r2SCAN+D4 run on BiTeF (P63mc) finished: net magnetic moment = 0.00 μB per atom
r2SCAN+rVV10 run on Mg8O7(OH)2 (C2/m) finished: net magnetic moment = 0.00 μB per atom
r2SCAN+rVV10 run on La2O3Te (Cmm2) finished: net magnetic moment = 0.00 μB per atom
DFT-PBE run on CaTiNi2Sb2 (calcium titanium nickel antimonide) (P-4m2) finished: net magnetic moment = 0.00 μB per atom
DFT-r2SCAN run on Y-Mn-Co compound Y2MnCo3 (P63/mmc) finished: net magnetic moment = 1.14 μB per atom
DFT-r2SCAN run on OsAlGe (osmium aluminum germanide) (P4mm) finished: net magnetic moment = 0.00 μB per atom
DFT-PBE run on EuCuBeSi2 (I-4m2) finished: net magnetic moment = 1.35 μB per atom
r2SCAN+rVV10 run on LuBiCd2O6 (lutetium bismuth cadmium oxide) (R-3) finished: net magnetic moment = 0.00 μB per atom
DFT-r2SCAN run on AgCuF6 (silver copper fluoride) (R-3) finished: net magnetic moment = 0.00 μB per atom
DFT-HSE06 run on SrCaSbH (Cmcm) finished: net magnetic moment = 0.00 μB per atom
DFT-r2SCAN run on Ba2La3As4 (R-3m) finished: net magnetic moment = 0.00 μB per atom
DFT-r2SCAN run on BeO (beryllium oxide) (Pbam) finished: net magnetic moment = 0.00 μB per atom